First-principles data

InTe (R3m) / DFT-r2SCAN / minimum directional electron effective mass 0.137 m₀ / m*e along the heaviest axis 0.145 m₀ / electron density-of-states effective mass 0.137 m₀ / energy of the next band above the CBM at the same k-point, relative to the CBM 1.18 eV / hole effective mass in the lightest direction 0.123 m₀ / maximum eigenvalue of the hole effective-mass tensor 1.178 m₀ [experiment: InTe (tetragonal, I4/mcm): electron mass 0.09 m_e, hole mass 0.26 m_e]
SrB2C2 (I4/mcm) / DFT-r2SCAN / high-frequency relative permittivity 11.69 / frequency of the lowest-lying optic mode at the zone centre 146 cm-1 / maximum phonon frequency ω_max at Γ (with NAC) 1248 cm-1
Tl2TiS3 (P21/m) / DFT-HSE06 / theoretical band gap Eg 1.07 eV
thallium antimony sulfide (TlSbS2) (P21/m) / a calculation of effective masses (r2SCAN on HSE06's structure, without spin-orbit coupling) / hole effective mass in the lightest direction 0.473 m₀ / maximum eigenvalue of the hole effective-mass tensor 0.997 m₀ / splitting between the top two valence bands at the VBM 0.36 eV / max(me*, mh*) over all directions 1.00 m₀
AlTi2N3 (I4/mmm) / DFT-r2SCAN / enthalpy of formation -1.70 eV per atom
TcP2 (Pnnm) / DFT-r2SCAN / highest zone-centre vibrational wavenumber excluding the longitudinal-optical (LO) shift 444 cm-1 / lowest optical phonon frequency 85 cm-1 / RMS phonon frequency 275 cm-1
hexagonal GST124 (R-3m) / r2SCAN+rVV10 / ρ_calc 6.33 g/cm^3 / cohesive energy (E_coh) 2.91 eV per atom [experiment: density 6.467 g/cm³ (stable, layered, calculated from lattice parameters)]
LiLuGe (P-62m) / DFT-r2SCAN / net magnetization 0.00 μB/atom
AgSnP2Se6 (C2) / r2SCAN+rVV10 / atomic volume 25.3 Å³ per atom
Cd6Ti6TeO20 (P1) / DFT-r2SCAN / enthalpy of formation -2.35 eV per atom
KBa2NH2 (R-3m) / r2SCAN+rVV10 / net magnetization 0.00 μB/atom
NaGaS2 (I-42d) / evGW0 from r2SCAN / evGW0 direct band gap 4.73 eV
KNb3O7 (I-4m2) / DFT-PBEsol / enthalpy of formation -2.59 eV per atom
Ba2TiGe2O8 (P4bm) / G0W0 from r2SCAN (with r2SCAN's spin-orbit coupling added) / theoretical lowest direct G₀W₀ quasiparticle gap including SOC 6.39 eV / theoretical energy of the minimum direct gap above Eg in G₀W₀ with SO coupling 0.10 eV
La2MnPtO6 (R-3) / DFT-r2SCAN / electron density-of-states effective mass 3.70 m₀ / minimum directional electron effective mass 1.53 m₀ / m*e along the heaviest axis 1.61 m₀ / energy of the next band above the CBM at the same k-point, relative to the CBM 0.61 eV / density of states effective mass of holes mdh 5.03 m₀ / hole effective mass in the lightest direction 2.83 m₀
BaMg2Sb2 (P-3m1), temperature: 300, grain: 50 / Boltzmann equation in PET-MAD, on a structure that the potential relaxed and DFT didn't / relative coherence contribution to the lattice thermal conductivity at 300 K (BTE, machine-learned potential) 1 % / four-phonon scattering fraction for heat-carrying phonons at 300 K (BTE, MLIP) 12 % / phonon mean free path at 50% cumulative lattice thermal conductivity at 300 K (BTE, machine-learning potential) 40.2 nm / κl,avg (grain size 50 nm, 300 K, MLIP-BTE) 3.13 W/m·K